{"compound": "Mn", "space_group": "Fm-3m", "system": "(111) surface, 10.1 Å film", "method": "PBE", "remark": "doubtful", "mean distance to the nearest neighbour [Å]": 2.403, "distance between the film's outermost nuclei [Å]": 7.948, "shortest distance between two atoms [Å]": 2.385}